{"formula": "gaseous Mo(iPrCp)2H2⁻", "case": "doublet, anion of: dihydridobis(isopropylcyclopentadienyl)molybdenum", "xc": "ωB97X-D3(BJ)", "remark": "the ion is at best metastable", "iPrCp-Mo-iPrCp angle [degrees]": 128}